r2SCAN gives Ni12Zn3Ge (Im-3m, no. 229) (remark: doubtful: it includes the strain energy of another functional's geometry) a ΔE_mix vs. Pm-3m Ni3Ge and Pm-3m Ni3Zn of -0.199 meV per atom. PBEsol predicts that TiWCu (P4/nmm) has a volume of 14.3 Å^3/atom. PBEsol gives Mn2CoGe (F-43m, no. 216) (remark: doubtful) a D(E) averaged from about 0.4 eV below to about 0.4 eV above E_F of 0.778 states/eV per atom, an electron spin polarization in an energy window around E_F of 65.17 % and a highest spin moment of any atom of 2.639 μB. HISS predicts that Sc4Rh2CoPd (R-3m, no. 166) (remark: doubtful: a missing or small moment may come from starting with too little spin, or none) has a D(E) averaged from about 0.4 eV below to about 0.4 eV above E_F of 0.431 states/eV per atom. r2SCAN gives a neutral Rh monovacancy (V_Rh) in Sc2RhZn (Fm-3m, no. 225) (32-atom cell) a D(E) averaged from about 0.4 eV below to about 0.4 eV above E_F of 0.599 states/eV per atom. PBEsol gives a neutral P monovacancy (V_P) (site 5 of 5) in In4Ga2P5As (Cm, no. 8) (36-atom cell, from the pure elements) an energy of formation of 2.66 eV. HSE06 gives the (110) ScAuAg surface (P4/mmm, no. 123) (7.4 Å film) (remark: doubtful: it includes the strain energy of another functional's geometry) a surface energy γ of 1.20 J m-2. r²SCAN+SOC predicts that a neutral Te interstitial in HgZn5Se3Te3 (P3m1) (36-atom cell, from the pure elements) (remark: doubtful: it includes the strain energy of another functional's geometry) has an energy of formation of 2.18 eV.